{"compound": "BeZnGe2Sb4", "space_group": "I-42m, no. 121", "method": "DFT-HSE06", "formation energy per atom [eV per atom]": -0.02}
{"compound": "Ag2ZnSiS4", "space_group": "Pc", "system": "gap: HSE06", "method": "MPB, on r2SCAN with the gap of HSE06", "minimum wavelength for anomalous GVD in a waveguide [nm]": 685}
{"compound": "ordered Sr0.75Ca0.25TiO3", "space_group": "C2, no. 5", "method": "DFT-HSE06", "density [g/cc]": 4.88, "energy relative to the most stable decomposition products [meV atom⁻¹]": 10}
{"compound": "Sc3Ir4Al", "space_group": "Pmmm", "method": "DFT-r2SCAN", "formation energy per atom [eV per atom]": -1.08}